First-principles data

With ωB97M-V//ωB97X-D3(BJ), we obtain for the metathesis reaction HfH2Cl2 + AlH3 → HfH3Cl + AlH2Cl in the gas phase (remark: not checked against measurements) an enthalpy change from reactants to products at 298 K of 53.5 kJ mol⁻¹, a ΔrG(100 °C, 1 bar) of 49.9 kJ mol⁻¹, a ΔrG(200 °C, 1 bar) of 48.7 kJ mol⁻¹, a ΔrG(300 °C, 1 bar) of 47.4 kJ mol⁻¹ and a ΔrG(400 °C, 1 bar) of 46.1 kJ mol⁻¹.
With DFT-r2SCAN, we obtain for an O atom (bonded to 2 In, 1 Ga and 1 Zn; 3.09 Å from the defect) at interstitial H (charge +1; as a hydroxyl; nearest metals Zn at 2.3 Å, Zn at 2.4 Å, Ga at 2.4 Å, Ga at 2.5 Å and In at 3.0 Å) in amorphous In-Ga-Zn oxide (In:Ga:Zn = 2:3:1) (remark: such values missed their lab check; a learned potential made the glass) a C_Q (e²qQ/h) of ¹⁷O of 2.31 MHz and a quadrupolar asymmetry parameter ηQ of 0.72.
Calculations on Ag on As's site in As2Se3 (space group C2/m) (on the 4i site with 6 Se neighbours at a mean 2.68 Å) with DD-RSH-CAM yield a minimum Ag–Se interatomic distance in charge state -4 of 2.63 Å and a Δr(Ag) from the lattice site, q = -4 of 0.54 Å.
Calculations on Cl on O's site in amorphous Ga-Zn oxide (Ga:Zn = 1:1) with HISS (remark: a learned potential made the glass; not checked against measurements) yield a standard deviation over sites of the Fermi level, counted upwards from the conduction band minimum, at which the ion takes two electrons and parts into a neutral O vacancy and a distant ion (charge +1) of 0.43 eV.
With DD-PBE0 on HSE06 geometries, we obtain for Mg on Hf's site next to a vacancy of O in HfO2 (space group Pca21) (charge +1, spin 1/2, on the O site with 3 Hf at a mean 2.10 Å, about C1 symmetry, nucleus: Hf with 7 O at 2.04 to 2.24 Å, 2.24 Å from the atom with the most spin) (remark: this charge is never the stable one; the electron may be partly the host's own; the isotropic part lacks core polarization) a ¹⁷⁷Hf Fermi contact hyperfine interaction of -15.4 MHz and an axial part (A∥ − A_iso)/2 of the ¹⁷⁷Hf hyperfine tensor of -0.56 MHz.
Calculations on the band of the Si-O stretch of OH bonded to Si and Zr (one mode per cell) at the reacting site before the step Zr-O-H* + Hf(NMe2)4 → Zr-O-Hf(NMe2)3* + HNMe2 (earlier: ZrCl4 binds at O-H and loses Cl as HCl, then H2O replaces the grafted group's Cl with OH, releasing HCl (three times)) on hydroxylated α-cristobalite SiO2(101) (single silanols, 4.9 OH/nm²) (lateral cell size 1.6 nm²) with DFT-PBEsol (remark: not checked against measurements) yield an IR intensity per cell with the field normal to the surface of 20 km/mol.
With DFT-r2SCAN, we obtain for Zr migration by the vacancy mechanism in IrAl (space group Pm-3m) (on Al's site, paired with a vacancy of Al) a net Bader charge of the Zr atom in the transition state of 1.76 e, a Zr magnetic moment at the saddle point of 0 μ_B, a saddle-point relaxation volume of 9.0 Å3 and a d_min(Zr-Ir) at the TS of 2.47 Å.
Calculations on an Al atom (bonded to N, and to 3 Rh of the surface) of intact adsorbed AlH3(NMe3) on clean (111) surface of rhodium (adsorbed at a surface density of 1.01 × 10¹⁴ per cm²) with PBEsol ΔSCF on r2SCAN+rVV10 geometries (remark: not checked against measurements; partly dissociated, with a bond stretched by over 18%) yield a core-level Al 2p3/2 binding-energy shift (relative to Al bonded to 3 H and N in gaseous AlH3(NMe3), after adding the adsorbate-free surface's work function) of 0.10 eV.
Calculations on a Zn atom (neighbours O at 1.93, 2.00, 2.03 and 2.07 Å; nearest metal Ga at 2.83 Å) in amorphous gallium zinc oxide with an atomic Ga:Zn ratio of 5:1 (melt-quench model no. 4, without defects) with HSE06 ΔSCF on r2SCAN geometries (remark: not checked against measurements; a learned potential made the glass) yield a ΔEB(Zn 2p) with respect to the pristine-film Zn average of 0.13 eV.
With LAK on r2SCAN geometries, we obtain for AlN (P63mc) with Se on 2.78% of the N sites (1.3×10²¹ cm⁻³) (periodic array of neutral dopants, at the undoped r2SCAN lattice, site symmetry m, no spin-orbit coupling) (remark: not checked against measurements; other states lie between the host-like edges) an energy separation of filled and empty bands in the doped crystal at the calculated k-points of 1.300 eV.
With DFT-r2SCAN, we obtain for the fcc Cu Σ5(210)[001] symmetric tilt grain boundary with substitutional Al (GB doped with 1 Al per 0.14 nm², tension along z (GB normal) at 0 K, εxx = εyy = 0, 30-site bicrystal, min. width 3.6 Å, inter-GB distance 12 Å, εzz referred to the undoped bicrystal length, σzz > 0 for tension) a normal stress under 0% tensile strain of -3.1 GPa, a normal stress under 3% tensile strain of 2.9 GPa, a normal stress under 6% tensile strain of 8.1 GPa, a normal stress under 9% tensile strain of 12.2 GPa, a normal stress under 12% tensile strain of 15.4 GPa and a normal stress under 15% tensile strain of 17.7 GPa.
With PBEsol (partly with r2SCAN force constants) + T-matrix and Boltzmann transport, we obtain for Zn on Si's site in β-Si3N4 (space group P63/m) (neutral, 2 unpaired electrons, 1e20 defects/cm³, averaged over directions) (remark: the same calculation in r2SCAN missed its lab check; leaves out scattering by the defect's spin or reorientation; may not be converged in the phonon mesh; this method makes the pure crystal's conductivity far too high; a defect's relative effect may be much too large; the force constants are rough; sensitive to a small gap between the defect's levels) a suppression of the phonon thermal conductivity at room temperature of 67 %.
Calculations on an N atom (bonded to 2 C and Hf, and to Ru of the surface; one of 2 alike) of intact adsorbed HfCp(NMe2)3 on clean RuAl(110) surface (adsorbed at a surface density of 1.00 × 10¹⁴ per cm²) with r2SCAN ΔSCF on r2SCAN+rVV10 geometries (remark: not checked against measurements; partly dissociated, with a bond stretched by over 18%; at best metastable, as a reacted form is lower) yield a core-level N 1s binding-energy shift (relative to N bonded to 2 C and Hf in gaseous HfCp(NMe2)3, a mean over 3 such atoms, after adding the adsorbate-free surface's work function) of 0.39 eV, an initial-state part of the N 1s shift (relative to N bonded to 2 C and Hf in gaseous HfCp(NMe2)3, a mean over 3 such atoms, after adding the adsorbate-free surface's work function) of 2.48 eV and a final-state (screening) part of the N 1s shift (relative to N bonded to 2 C and Hf in gaseous HfCp(NMe2)3, a mean over 3 such atoms, after adding the adsorbate-free surface's work function) of -2.09 eV.
With r2SCAN+rVV10, we obtain for the reaction F* + H* → HF (ligand's removal by adsorbed hydrogen; following HF → F* + H*) on clean (110) surface of Ta (1.23 nm² slab cell) (remark: not checked against measurements) a reaction energy to the separated products of 3.36 eV, a reaction energy, final state = products on the surface before desorption of 2.93 eV and a product desorption energy of 0.42 eV.
Calculations on aqueous [Ca(C4H5O6)(H2O)7]⁺ (square antiprismatic, singlet, ligand bound by 1 carboxyl O, protonated at alcohol O ×2 and carboxyl O; ligand, in any protonation state: L-tartrate) with B3LYP-D4/C-PCM with no outer waters yield a max. harmonic vib. freq. of 3849 1/cm.
Calculations on the gas-phase protolysis WH2(O)Cl2 + H2 → WH3(O)Cl + HCl with ωB97M-V//ωB97X-D3(BJ) (ωB97X-V for some structures) (remark: this method missed its lab check on activation energies) yield a H(TS) − H(separated reactants) at 298 K on the singlet (S = 0) surface of 109.3 kJ mol⁻¹.
With DFT-PBEsol, we obtain for wurtzite ZnO with La on 8.33% of the cation sites and compensating vacancies on 4.17% of the cation sites (stress-free, one quasi-random Zn42La4O48 cell, uniform polarization reversal through the layered hexagonal structure) (remark: the same calculation in r2SCAN+rVV10 missed its lab check; real films switch at far lower fields) an intrinsic Ec from the steepest slope of the path (forward) of 14.1 MV/cm and an intrinsic coercive field from the maximum slope of the switching path, backward of 13.2 MV/cm.
With HSE06 ΔSCF on r2SCAN+rVV10 geometries, we obtain for an O atom (in C4H10AlO; bonded to C and Al, and to Ga of the surface) of reacted AlMe2(OiPr) (split into C4H10AlO (on Ga and O) and CH3 (on Ga)) on bare (010)-oriented β-Ga2O3 surface (adsorbed at a surface density of 0.73 × 10¹⁴ per cm²) (remark: its lab check passed, but had no case like this; the surface is metastable, as it has a lower form; other products may be lower) an O 1s BE (vs. E_vac of the adsorbate-free surface, one-point calibration to experiment) of 537.31 eV and an O 1s relative binding energy (substrate line set to zero) of 1.02 eV.
With harmonic transition-state theory on r2SCAN+rVV10//rev-vdW-DF2, we obtain for CH3OH* dissociation into CH3O* + H* on the Mo(110) surface at an acac coverage of 2.3 nm⁻² (1.75 nm² cell, acac: acetylacetonate) (remark: the same calculation in rev-vdW-DF2 missed its lab check on clean surfaces' barriers; the layer has a lower arrangement that the search missed; the barrier may be too high, as the path starts above the reactants' lowest state) a decadic logarithm of the forward rate coefficient in s⁻¹ at 200 °C of 8.6, a decadic logarithm of the forward rate coefficient in s⁻¹ at 300 °C of 9.4, a decadic logarithm of the forward rate coefficient in s⁻¹ at 400 °C of 10.0 and a log10 of the site-normalized backward rate constant in s⁻¹ at unit coverages, 300 °C of -4.8.
With DD-r2SCAN, we obtain for Au on Si's site next to interstitial O in diamond cubic Si (space group Fd-3m) (net spin 1 μB at charge 0 and 0 μB at charge -1) a mass-weighted displacement ΔQ between charge states 0 and -1 of 1.73 amu^½ Å and a largest shift in atomic position between the relaxed 0 and -1 charge states of 0.09 Å.
With CCSD(T)//ωB97X-D3(BJ), we obtain for the electron-induced dipolar dissociation of gaseous P(NCO)3 into P(NCO)2⁺ and NCO⁻ (remark: not checked against measurements) an Eth (thermochemical, 0 K) of 7.85 eV.
With DFT-r2SCAN, we obtain for an excess helium atom in a-Ti37Al27C36 (in one cell, at the most stable site, with nearby atoms Ti 1.87, Al 2.41, Al 2.48 Å away) (remark: a learned potential made the glass) a lowest of the three local vibrational mode (LVM) frequencies of He in the frozen host of 355 1/cm, a middle of the three He normal-mode frequencies in a rigid host of 464 1/cm and a highest of the three local vibrational mode (LVM) frequencies of He in the frozen host of 932 1/cm.
Calculations on the reaction HF(g) → F(surface) + 1/2 H2(g) on F-covered Ir(100) at a coverage of 3.4 F atoms/nm², starting from the clean surface (lateral cell area of 1.18 nm²) with RPBE//r2SCAN+rVV10 (remark: r2SCAN+rVV10 missed its lab check) yield an avg. reaction energy, zero to current coverage of 0.32 eV.
With HSE06 on r2SCAN geometries, we obtain for an O atom (bonded to 3 Ga; 3.19 Å from the defect) at an O vacancy holding one H (charge +1; as H on metal; the missing O was bonded to 1 In and 2 Ga; nearest metals Ga at 1.6 Å, In at 2.3 Å, Ga at 2.7 Å, Ga at 2.9 Å and Ga at 3.2 Å) in amorphous indium gallium oxide with an atomic In:Ga ratio of 1:5 (remark: such values missed their lab check; a learned potential made the glass; includes a lasting rearrangement of the glass) a C_Q (e²qQ/h) of ¹⁷O of 4.19 MHz.
With RPBE//rev-vdW-DF2, we obtain for the reaction Ta(CH3)3(NH3)Cl2* → Ta(CH3)3(NH2)Cl2* + H* on N-terminated ε-TaN(10-11) (remark: the barrier may be far too high, as the path may not begin at the reactant's lowest pose; only an estimate, as no saddle converged; further bonds break past the saddle) a forward barrier Ea,fwd, referenced to the adsorbed reactant of 1.52 eV.
With HSE06-D3(BJ)//r2SCAN+rVV10, we obtain for the reaction Al(CH3)2* + H* → AlCH3* + CH4(g) (elimination from an adsorbed fragment; the group's CH3 leaves with the other site's H) at two bonded surface atoms (Al-H and N-Al(CH3)2) on otherwise uncovered AlN(10-10) (periodic cell with a 1.23 nm² cross section) (remark: its k-points omit Γ, so the gap may be too wide; the saddle covers only a later part of the step; the surface rearranged as it relaxed) a calculated band gap Eg of the thin slab with surface states at the transition-state geometry of 2.49 eV.
With LDA on PBEsol geometries, we obtain for amorphous Cu2Al3 (melt-quenched) (remark: a learned potential made the glass) an electronic density of states at the Fermi energy of 0.31 states/(eV atom) and an energy above the P-3m1 crystalline phase of 0.091 eV atom⁻¹.
With RPBE on rescaled r2SCAN geometries, we obtain for an extra H atom in amorphous W36Si14N50 (in one cell, at the highest saddle of the easiest endless path, with nearby atoms W 1.68, N 1.89, N 2.15 Å away, without zero-point energy) (remark: not checked against measurements; a site's energy may be too low, if the glass itself settled; for H in metallic glasses such barriers are mostly above the measured ones; a learned potential made the glass) an energy barrier to diffusion E_diff of 1.86 eV.
With r2SCAN+rVV10, we obtain for a shorted capacitor of wurtzite AlN (0001) between Al(111) electrodes (8 cation planes thick, fcc Al strained to fit the film, abrupt single-domain model, polarized from bottom to top, with one N vacancy in the layer of cation plane 7 from the bottom, one per 58 Å², neutral cell, planes counted from the interface that the polarization points away from) (remark: not checked against measurements; an electrode reconstructed) a Fermi-level-referenced band shift from the defect at cation plane 1 of -0.13 eV, a Fermi-level-referenced band shift from the defect at cation plane 2 of -0.25 eV, a Fermi-level-referenced band shift from the defect at cation plane 3 of -0.38 eV, a Fermi-level-referenced band shift from the defect at cation plane 4 of -0.50 eV, a Fermi-level-referenced band shift from the defect at cation plane 5 of -0.64 eV and a Fermi-level-referenced band shift from the defect at cation plane 6 of -0.77 eV.
With CCSD(T)//ωB97X-D3(BJ), we obtain for the gas-phase ion-pair formation e⁻ + TaCl4(OH) → TaCl4⁺ + OH⁻ + e⁻ (remark: not checked against measurements) an Eth (thermochemical, 0 K) of 9.74 eV.
With r2SCAN+rVV10//rev-vdW-DF2, we obtain for the reaction Zr(N(CH3)2)2* + H* → Zr(N(CH3)2)* + HN(CH3)2* on Al-terminated D023-ZrAl3(110) (remark: this method puts whole depositions too far uphill) a reaction energy at infinite separation of the adsorbed species of 0.68 eV.
With DFT-HSE06, we obtain for the O(i)–P(Ge) complex in zinc-blende Si0.5Ge0.5 (space group F-43m) (an ordered alloy, charge 0, spin 1/2, about Cs symmetry, nucleus: Ge with 4 Si at 2.40 to 2.41 Å, 7.86 Å from the atom with the most spin, mean of 4 alike) (remark: this charge is never the stable one; probably depends on the cell's size; sensitive to the k-mesh; rough, as it's sensitive to the k-mesh; the isotropic part lacks core polarization) an isotropic hyperfine coupling A_iso of the ⁷³Ge nucleus of -12.4 MHz and an anisotropic ⁷³Ge hyperfine coupling constant b (A∥ = a + 2b) of -0.23 MHz.